When In2Sr [P6_3/mmc] is calculated with r2SCAN+rVV10, the spectral width of the hyperbolic region is 0.00 eV, the CIELAB chroma C*_ab is 5, the lightness in CIE L*a*b* colour space is 86, the a* is 0.00, the yellowness (b*) is 5 and the smallest principal value of ħω_p is 1.20 eV.
When AlAuSi [F-43m] is calculated with r2SCAN+rVV10, the spectral width of the hyperbolic region is 0.00 eV, the CIELAB chroma C*_ab is 8, the lightness in CIE L*a*b* colour space is 71, the a* is 1, the yellowness (b*) is -8 and the smallest principal value of ħω_p is 4.91 eV.
When Mo2ThSi2C [P4/mmm] is calculated with r2SCAN, the spectral width of the hyperbolic region is 0.00 eV, the CIELAB chroma C*_ab is 8, the lightness in CIE L*a*b* colour space is 76, the a* is 7, the yellowness (b*) is 4 and the smallest principal value of ħω_p is 3.81 eV.
When Sn3ZnNiMg3 [Cm] is calculated with r2SCAN, the spectral width of the hyperbolic region is 0.00 eV, the CIELAB chroma C*_ab is 14, the lightness in CIE L*a*b* colour space is 71, the a* is 6, the yellowness (b*) is -13 and the smallest principal value of ħω_p is 4.49 eV.
When Li8AlN [P3m1] is calculated with r2SCAN, the spectral width of the hyperbolic region is 0.00 eV, the CIELAB chroma C*_ab is 3, the lightness in CIE L*a*b* colour space is 97, the a* is -2, the yellowness (b*) is 3 and the smallest principal value of ħω_p is 1.00 eV.
We ran r2SCAN on Rh3ScC [Pm-3m] and found that its spectral width of the hyperbolic region is 0.00 eV, its CIELAB chroma C*_ab is 7, its lightness in CIE L*a*b* colour space is 80, its a* is -6, its yellowness (b*) is 4 and its solar absorption efficiency of a flat surface is 46 %.
When In2Pt2Ba [I4/mmm] is calculated with r2SCAN, the spectral width of the hyperbolic region is 0.00 eV, the CIELAB chroma C*_ab is 10, the lightness in CIE L*a*b* colour space is 74, the a* is 10, the yellowness (b*) is -1 and the smallest principal value of ħω_p is 4.57 eV.
We ran r2SCAN+rVV10 on Ba2N (dibarium nitride) [R-3m] and found that its spectral width of the hyperbolic region is 0.30 eV, its CIELAB chroma C*_ab is 5, its lightness in CIE L*a*b* colour space is 61, its a* is -4, its yellowness (b*) is -3 and its smallest principal value of ħω_p is 0.71 eV.